First-principles data

DFT (r2SCAN) predicts that the 119Sn Mössbauer spectrum of IrSn2 in Fm-3m has a δ_IS (Sn, rel. to CaSnO3 or SnO2) of 1.73 mm/s and a quadrupole splitting (QS) at the Sn site of 0.00 mm/s.

r2SCAN shifted to the HSE06 gap gives Li2SrGeSe4 in I-42m a refractive index in the long-wavelength limit of 2.32, a high-frequency dielectric constant ε_∞ of 5.38, a refractive index at 589 nm of 2.45, a birefringence Δn at long wavelengths of 0.041, a birefringence at 589 nm of 0.053 and a direct optical absorption onset E_onset at 1 μm⁻¹ of 3.34 eV.

DFT (r2SCAN) predicts that ordered Zr0.5Ti0.5PdCuAl in No. 115 has a G of 45.4 GPa, an elastic modulus of 124 GPa, a Poisson's ratio (μ) of 0.37, a ρ_calc of 7.36 g/cm3, a bulk modulus of 155 GPa and a universal elastic anisotropy (A_U) of 1.7.

r2SCAN+U predicts that Ba5V5O14 in C2 has a second-order elastic constant C44 of 36.5 GPa, a second-order elastic constant C55 of 41.2 GPa, a second-order elastic constant C66 of 50.7 GPa, a second-order elastic constant C15 of 1.0 GPa, a second-order elastic constant C25 of 5.0 GPa and a second-order elastic constant C35 of 2.3 GPa.